PbSiC2 (P3m1), neutral Si vacancy (site 1 of 2), 32-atom cell / PBE (remark: doubtful: the moment doesn't fit the electron count, so bands are partly filled on this k-mesh) / cell spin magnetic moment 0.968 μ_B / max. atomic spin moment ms 0.221 μ_B
O₄SiTi (P321), nitrogen-on-oxygen substitution (next to 1 Si and 1 Ti), 12.5% N / PBEsol+U / cell spin magnetic moment 1 μ_B / max. atomic spin moment ms 0.811 μ_B